Calculated properties

Sb-doped 2H-MoTe2 (P63/mmc) with 1% of Te sites substituted (2.6×10²⁰ cm⁻³), layered bulk, neutral dopants in a periodic supercell, undoped r2SCAN+rVV10 lattice parameters, without SOC; r²SCAN on r²SCAN+rVV10 geometries (remark: not checked against measurements; the sampled k-points may miss some valleys); E_V − E_F 0.070 eV; conduction band edge energy measured from the Fermi level 0.924 eV
reconstruction of clean monoclinic HfO2(001) in which 2 Cl were then put in place of O at 5.7 per nm², recoil ejection of HfCl2 from the surface, kick along the outward surface normal applied to HfCl2 as a unit, 1 Hf-O and 2 Hf-Cl surface bonds, Hf 1.98 Å beneath the topmost atom, 1.06 nm² supercell, T = 0 K; r²SCAN+rVV10 on r²SCAN geometries (remark: not checked against measurements); ΔE for removal of neutral HfCl2 to infinity (all atoms frozen) 11.90 eV
bare InP(110), In atom (in C2H6In; bonded to 2 C, and to 2 P of the surface) of the adsorbed product of the step InMe3 → InMe2* + Me*, coverage 0.68 per nm²; PBEsol ΔSCF on r²SCAN+rVV10 geometries (remark: its lab check passed, but had no case like this; its calibration, in a metal, may not carry over; the product may have lower forms); BE(In 3d5/2) relative to E_vac of the surface prior to adsorption (single-line experimental calibration) 449.27 eV
clean monoclinic ZrO2(-111), ordered monolayer of the sulfonic acid C6H6O3S (R-SO3H → RSO3* + H*, R = phenyl, H* on a surface anion), grafting density 4.51 molecules/nm², 2 per simulation cell; BEEF-vdW on rev-vdW-DF2 geometries (remark: not checked against measurements); average reaction energy per adsorbate (uncoated surface and gas as reference, negative = favourable) -1.88 eV
amorphous In-Ga-Zn-O (In:Ga:Zn = 5:1:3), 19 non-hydroxyl O atoms (those within 4 Å of the defect) at an O vacancy holding two H (charge +2; as one H on metal and a hydroxyl; the missing O was bonded to 2 In, 1 Ga and 1 Zn; nearest metals In at 2.2 Å, Zn at 2.2 Å, In at 2.3 Å, Ga at 2.3 Å and In at 3.4 Å); r²SCAN (remark: not checked against measurements; a learned potential made the glass; without the cell's charged background, about 0.2 eV higher per unit of positive charge); average initial-state O 1s core-level binding energy shift relative to the same atoms in the defect-free structure 0.20 eV
clean Ru(0001), ordered monolayer of the carboxylic acid C7H5F9O2 (R-COOH → RCOO* + ½ H2, R = 1H,1H,2H,2H-perfluorohexyl), grafting density 3.17 molecules/nm², 2 per simulation cell; optB88-vdW on rev-vdW-DF2 geometries (remark: not checked against measurements; noisy by about 0.05 eV); work function of the bare surface 5.32 eV
HfSiO4 in I4_1/amd, lanthanum-on-hafnium substitution next to a lanthanum-on-hafnium substitution, charge -1, spin 1/2, about C2h symmetry, nucleus: O with 1 Si at 1.61 Å, 1 Hf at 2.16 Å and 1 La at 2.27 Å, 4.18 Å from the atom with the most spin, mean of 2 alike; r²SCAN on HSE06 geometries; integrated spin magnetization in the atom's Voronoi volume 0.059 electrons
hydroxylated α-cristobalite SiO2(101) (single silanols, 4.9 OH/nm²), Ge atom (in C6H18Cl2GeSbSi2; bonded to 2 Cl and Sb, and to O of the surface) of the adsorbed product of the step O-GeCl3* + Sb(SiMe3)3 → O-GeCl2(Sb(SiMe3)2)* + SiMe3Cl (earlier: GeCl4 binds at O-H and loses Cl as HCl), at a coverage of 0.61/nm²; HSE06 ΔSCF on r²SCAN+rVV10 geometries (remark: its lab check passed, but had no case like this; a 3p hole stands in for the 3d one; the product may have lower forms; less sure, as electrons probably drifted into a level that the hole pulls down); BE(Ge 3d5/2) relative to E_vac of the surface prior to adsorption (single-line experimental calibration) 37.49 eV